Within a collision-limit estimate on ωB97M(2)//PBE0-D3(BJ), the gas-phase reaction CrO2(OEt)2 → CrO2(OEt) + OEt (remark: not checked against measurements) is found to have a log10 of an upper bound on the high-pressure rate constant in s⁻¹ (200 °C) of -17.6, a log10 of an upper bound on the high-pressure rate constant in s⁻¹ (300 °C) of -10.9 and a log10 of an upper bound on the high-pressure rate constant in s⁻¹ (400 °C) of -6.2.
Within DFT (PBEsol), (Sc + Cl)-doped rutile TiO2 (8-f.u. cell, 1 Ti replaced with Sc, 1 O replaced with Cl) (lowest-energy configuration found, relaxed to zero stress, space group Cm, parent rutile axes with a ≤ b) (remark: not checked against measurements; undoped rutile TiO2 comes out much too soft; includes local shifts around the defects) is found to have a mean polar displacement of Ti along a of 0.096 Å, a mean polar displacement of Ti along b of 0.056 Å and a mean polar displacement of Ti along c of 0.000 Å.
Sulfur substituting for oxygen in monoclinic zirconium(IV) oxide (P21/c, no. 14) (at the 4e position with 3 Zr and 1 O nearest neighbours, average bond length 2.21 Å, with elemental reservoirs) was studied in rev-vdW-DF2 with HSE06 band edges (remark: not checked against measurements), where its formation energy with Fermi level in mid gap equals 4.74 eV and its most stable charge with Fermi level in mid gap equals 0.00 e.
Within HSE06 on r²SCAN geometries, As-doped Ge (Fd-3m, 3.4×10²⁰ cm⁻³, 0.781 at.% substitutional As) (neutral dopants in a periodic supercell, undoped r2SCAN lattice parameters, without SOC, CBM taken at L) (remark: not checked against measurements; the Fermi level is uncertain; the sampled k-points may miss some valleys) is found to have a Fermi level above the conduction band edge of 0.298 eV.
Within hybrid DFT (HSE06), Bi on Si's site in Si2ON2 (Cmc21) (remark: this method missed its lab check) is found to have a highest stable charge of 1 e and a lowest stable charge of -4 e.
Within r²SCAN on r²SCAN+rVV10 geometries, a t-HfO2 (101) slab in vacuum (P42/nmc, 5 cation layers) (orientation given for a 3.6 × 3.6 × 5.2 Å bulk cell, top and bottom each with 1 × (O exchanged for 2 F) per 45 Å²) (remark: not checked against measurements; it may have no barrier to the lower form; only metastable) is found to have a surface energy (mean of both faces, relative to the crystal and free HF and H2O at 0 K) of 0.37 J/m², an energy relative to the bulk monoclinic (P21/c) phase and free HF and H2O at 0 K of 251.3 meV per cation, an energy change from the bare film (per O replaced by 2 F, taking up HF and giving off H2O, negative if favorable) of -2.633 eV and a magnitude of the difference between its faces' vacuum levels of 0.00 eV.
The reaction O-H* + SiMe3(NMe2) → O-SiMe3* + HNMe2 (SiMe3(NMe2) = (dimethylamino)trimethylsilane) on (3 OH + 1 H2O) per 4 top Ga atoms on GaN(0001) (1.05 nm² supercell, gas pressure 10 Pa) was studied in transition-state theory on HSE06-D3(BJ)//r²SCAN+rVV10 (remark: r2SCAN+rVV10 missed its lab check on sticking probabilities; the polar slab has an unscreened field; the saddle may be that of another motion; the slab has a lower form; with estimated vibrations), where its log10 of the rate constant of the reaction from the adsorbed state in s⁻¹ (250 °C) equals -5.1.
Within r²SCAN + defect scattering theory, Ni on Al's site in Al3Sc (Pm-3m) (remark: not checked against measurements) is found to have a residual resistivity in the dilute limit of 10.3 μΩ cm per at.%.